formula  system  method  remark  (0/−) level's depth below the conduction band minimum [eV]  (−/2−) level's depth below the conduction band minimum [eV]  (0/−) level relative to the valence band maximum [eV]  (−/2−) level relative to the valence band maximum [eV]
interstitial O in amorphous InGaZnO4 (cooled at 270 K/ps)  at a site where it rests at charge 0 as a peroxide ion, with O bonded to Zn at 2.00 Å, In at 2.09 Å, and O bonded to In at 2.12 Å, Zn at 2.27 Å, Zn at 2.32 Å  DD-PBE0  a learned potential made the glass; not checked against measurements, and a related check on crystals missed; a single hole may be bound too weakly; one site in one model; includes a lasting rearrangement of the glass  1.73  1.31  1.51  1.92